Simulation summary

* hexagonal WVSe2Te2 (space group P-6m2), Te-site Sb, 1/8 substitution: rVV10 ΔE_sub 0.87 eV